compound & case & theory & Si-Cl Wiberg bond order (bond to the leaving group) & intrinsic atomic orbital charge on the central Si [e] & intrinsic atomic orbital charge on the leaving Cl [e] & Si-O Wiberg bond order (forming bond) \\
\hline
transition state in the aqueous cleavage of the Si-Cl bond of Si(SiH3)3-Cl (a cluster model of silicon after a halogen's etch) by acid hydrolysis with H3O⁺ & 6 further explicit waters, etchant at 1 mol/L, direct path with no adduct; at this point: Si-O forms, Si-Cl breaks and H transfer & ωB97M-V/SMD//B3LYP-D4 & 0.28 & 0.35 & -0.68 & 0.47 \\